Calculated properties

crystal, symmetry, system, theory, remark, result
AlGa4La5, P4/mmm, "(101) facet, 7.3 Å film", DFT-r2SCAN, -, average DOS within approximately ±0.2 eV of the Fermi level 0.778 states/eV per atom
Al2Ca2Ga, C2/m, "(010) facet, 8.9 Å film", r²SCAN+SOC, -, average DOS within approximately ±0.2 eV of the Fermi level 0.560 states/eV per atom
AuIn2Ni2, P4/mbm, "(101) facet, 12.0 Å film", DFT-PBEsol, -, average DOS within approximately ±0.2 eV of the Fermi level 0.606 states/eV per atom
CoNbSi, P4/nmm, "(001) facet, 18.5 Å film", DFT-r2SCAN, -, average DOS within approximately ±0.2 eV of the Fermi level 0.439 states/eV per atom
CrV11, Cmmm, "(010) facet, 18.8 Å film", r²SCAN+rVV10, -, average DOS within approximately ±0.2 eV of the Fermi level 1.517 states/eV per atom
AuCuSi, F-43m, "(110) facet, 8.1 Å film", DFT (LDA), doubtful, average DOS within approximately ±0.2 eV of the Fermi level 0.273 states/eV per atom
Ag3Sn, Imm2, "(100) facet, 4.7 Å film", DFT (LDA), -, average DOS within approximately ±0.2 eV of the Fermi level 0.238 states/eV per atom
Zr2PtGe2, P4/mbm, -, HISS, -, average DOS within approximately ±0.2 eV of the Fermi level 0.378 states/eV per atom
AuPt, Cmmm, "(100) facet, 6.9 Å film", WC, -, average DOS within approximately ±0.2 eV of the Fermi level 0.881 states/eV per atom
Bi2GaSbTe6, Pm, -, DFT-PBEsol, -, average DOS within approximately ±0.2 eV of the Fermi level 0.119 states/eV per atom
As2CrMo, Pmc21, "(010) facet, 18.7 Å film", r²SCAN+rVV10, -, average DOS within approximately ±0.2 eV of the Fermi level 0.739 states/eV per atom
V4GeSiN2, P-6m2, "(11-20) surface, 4.4 Å film", DFT-PBEsol, -, average DOS within approximately ±0.2 eV of the Fermi level 0.896 states/eV per atom
ZrPtPdIn, F-43m, "(110) surface, 9.3 Å film", HSE12+SOC, -, average DOS within approximately ±0.2 eV of the Fermi level 0.396 states/eV per atom
Ca2Sr5, C2/c, "(001) facet, 10.6 Å film", v2-sregTM, -, average DOS within approximately ±0.2 eV of the Fermi level 1.515 states/eV per atom
Co4MnNi4, -, "(100)-oriented film, about 11 Å thick (on the ordered crystal's own axes), with Pt for the outermost Ni", vdW-DF2, -, average DOS within approximately ±0.2 eV of the Fermi level 1.398 states/eV per atom; spin polarization around the Fermi energy -33.55 %; maximum spin magnetic moment on a single atom 2.900 μB
Zr2TiCu, P4/mmm, -, r²SCAN+D3(BJ)-ATM, -, average DOS within approximately ±0.2 eV of the Fermi level 0.719 states/eV per atom; average vF 2.927 10⁵ m/s
CNbTa, P3m1, "(11-20) facet, 4.7 Å film", DFT-HSE06, -, average DOS within approximately ±0.2 eV of the Fermi level 0.519 states/eV per atom
Pt5Ni4Cu, P4/mmm, "(110) surface, 7.6 Å film", DFT-HSE06, -, average DOS within approximately ±0.2 eV of the Fermi level 0.300 states/eV per atom; spin polarization around the Fermi energy -37.90 %; maximum spin magnetic moment on a single atom 1.428 μB
AuSiY, P-6m2, "(11-20) facet, 6.4 Å film", DFT (LDA), -, average DOS within approximately ±0.2 eV of the Fermi level 0.607 states/eV per atom
Mg2Sn5, P4/mbm, "(100) facet, 15.6 Å film", WC, -, average DOS within approximately ±0.2 eV of the Fermi level 0.433 states/eV per atom
Mo4Nb, I4/m, -, DFT-PBEsol, -, average DOS within approximately ±0.2 eV of the Fermi level 0.529 states/eV per atom; isotropic shear modulus μ (Hill approximation) 116.9 GPa; Hill-averaged Young's modulus 305.1 GPa; elastic stiffness c11 430.0 GPa; elastic stiffness c12 197.4 GPa; elastic stiffness c13 156.0 GPa
HfScZn2, -, "(110)-oriented film, about 9 Å thick", BEEF-vdW, -, average DOS within approximately ±0.2 eV of the Fermi level 0.997 states/eV per atom
YAuCuIn, F-43m, "(110) surface, 7.1 Å film", rMS-RPBEl, -, average DOS within approximately ±0.2 eV of the Fermi level 0.551 states/eV per atom
W2Mo, I4/mmm, "(101) surface, 11.9 Å film", DFT-r2SCAN, -, average DOS within approximately ±0.2 eV of the Fermi level 0.712 states/eV per atom
CoCu7, P21/m, "(010) facet, 3.7 Å film", DFT-HSE06, -, average DOS within approximately ±0.2 eV of the Fermi level 0.224 states/eV per atom
GeSi3W2, Amm2, -, optB88-vdW, -, average DOS within approximately ±0.2 eV of the Fermi level 0.120 states/eV per atom
Hf5In3, P4/mmm, "(110) surface, 4.3 Å film", DFT-HSE06, doubtful, average DOS within approximately ±0.2 eV of the Fermi level 0.851 states/eV per atom
rutile VO2, P42/mnm, -, DFT-PBEsol, -, average DOS within approximately ±0.2 eV of the Fermi level 0.502 states/eV per atom; spin polarization around the Fermi energy 82.11 %; maximum spin magnetic moment on a single atom 0.860 μB
IrSiY2, Amm2, -, DFT-PBEsol, -, average DOS within approximately ±0.2 eV of the Fermi level 0.682 states/eV per atom; average vF 3.116 10⁵ m/s; isotropic shear modulus μ (Hill approximation) 33.25 GPa; Hill-averaged Young's modulus 89.95 GPa; Poisson's ratio (Hill) 0.353; longitudinal wave velocity of the polycrystalline aggregate 4.339 km s⁻¹
Ni5Si, -, "(010) film, about 11 Å thick, with Pt for the outermost Ni", MS1, -, average DOS within approximately ±0.2 eV of the Fermi level 0.634 states/eV per atom; spin polarization around the Fermi energy -26.01 %; maximum spin magnetic moment on a single atom 0.612 μB
Al2InIr3, P4/mmm, "(110) facet, 10.5 Å film", WC, -, average DOS within approximately ±0.2 eV of the Fermi level 0.458 states/eV per atom
Cu2Hf3Rh, -, "(110)-oriented film, about 9 Å thick ({110} on the underlying cubic axes), with Ag for the outermost Cu", rev-vdW-DF2, -, average DOS within approximately ±0.2 eV of the Fermi level 0.972 states/eV per atom